Computed values

K<sub>4</sub>ZnP<sub>2</sub> (space group R-3m), ε<sub>biax</sub> = -0.5% in the (0001) plane
functional: revPBE
elastic strain energy: 0.205 meV atom⁻¹
mean in-plane stress σ<sub>∥</sub> (positive = tensile): -0.203 GPa

Ru<sub>2</sub>RhNiAl<sub>4</sub> (space group R-3m), uniaxial [0001] strain of -3%, laterally clamped
functional: PET-OMat-S (machine-learned potential)
elastic strain energy: 13.91 meV atom⁻¹
σ<sub>uniaxial</sub> (tensile > 0): -11.91 GPa

Sc5AlN6 (space group C2/m)
functional: DFT (r2SCAN)
hole eff. mass (directional harmonic avg.): 0.359 mₑ

NbRuAgAl (space group F-43m)
functional: DFT (PBEsol)
calculated bandgap: 0.00 eV

ZrMoCS (space group P3m1), P3m1 site ordering, fraction of unlike pairs = 50%
functional: PET-MAD-S 1.6 (machine-learned potential)
Voigt–Reuss–Hill shear modulus: 82.47 GPa
aggregate Young's modulus Y (VRH): 213.5 GPa
highest zone-center phonon frequency of the computed cell: 598.1 cm⁻¹
relative energy vs. the P-6m2 ordering with 100% heteroatomic pairs: -7.989 meV atom⁻¹

La<sub>3</sub>LuO<sub>6</sub> (space group Cm)
functional: BLYP+D3(BJ)-ATM
volume per atom: 15.6 Å³/atom

Be10ZnCdO12 (space group P1), +2% biaxial strain in the (010) plane
functional: MACE-MPA-0 (machine-learned potential)
elastic strain energy: 6.276 meV atom⁻¹
mean in-plane stress σ<sub>∥</sub> (positive = tensile): 6.005 GPa

Hg<sub>2</sub>Ga<sub>2</sub>SSe<sub>3</sub> (space group P3m1)
functional: PBE+D3(BJ)
volume per atom: 24.4 Å³/atom